First-principles data

| Formula | Space group | Case | Method | Remark | Result |
|---|---|---|---|---|---|
| Al3 Au1 In2 Se8 | P-4, tetragonal | fixed AgAl₃In₂Se₈ cell | r²SCAN | - | onset energy of strong light absorption (abs. coeff. 10/μm) 2.689 eV; optical reflectivity at a wavelength of 589 nm 23.06 %; refractive index at a wavelength of 589 nm 2.835; k (589 nm) 0.177; refractive index at a wavelength of 193 nm 2.409; k (193 nm) 1.878 |
| ordered Fe₃Sn₀.₅Si₀.₅ | P4/mmm, tetragonal | ε = +3.6% along [110], all other strain components zero | GGA-PBEsol | - | density of electronic states g(E) within roughly 0.2 eV on either side of the Fermi level 0.824 states/eV per atom; spin polarization near the Fermi level -24.61 %; largest atomic spin magnetic moment 2.617 μB; uniaxial stress σ (positive in tension) 7.258 GPa |
| In3Se2S | P3m1 | at 3 GPa | PET-OMat-S+D3(BJ) (machine-learned potential) | - | volume 26.0 A^3/atom |
| hexagonal lanthanum oxysulfide | - | ε_biax = +4.5% in the (0001) plane | GGA-PBEsol | - | energy relative to the unstrained structure 39.78 meV per atom; average of the two in-plane principal stresses (tension taken as positive) 6.768 GPa |
| IrCuAl2 | Cmme | at 6 GPa | optB88-vdW | - | density of electronic states g(E) within roughly 0.2 eV on either side of the Fermi level 0.082 states/eV per atom |
| Ni6Al5Si | Cmmm | - | r²SCAN | - | lowest zone-center optical phonon frequency (negative if imaginary) 100.2 cm-1 |
| Co3 Fe1 | P4/mmm, tetragonal | fixed FeRu₃ cell | HISS | - | magnetic moment per atom 1.26 Bohr magnetons per atom |
| TeAsBr | P3m1 | - | vdW-DF-cx | - | lowest zone-center optical phonon frequency (negative if imaginary) 87.73 cm-1 |
| ordered Cd₀.₈Zn₀.₂S₀.₂Te₀.₂Se₀.₆ | C2, monoclinic | [010] axis strained uniaxially by +2.4% | HSE | - | calculated direct gap Eg,dir 1.444 eV |
| C1 Ga2 Ti6 | Fm-3m, cubic | - | r²SCAN | - | E_form -0.53 eV/atom |
| TiSn2NbS8 | P3m1 | - | HSE06+D3(BJ) | - | density of electronic states g(E) within roughly 0.4 eV on either side of the Fermi level 0.189 states/eV per atom |
| Hf1 Sn2 Te6 | C2/m, monoclinic | - | vdW-DF | doubtful | density of electronic states g(E) within roughly 0.2 eV on either side of the Fermi level 0.507 states/eV per atom |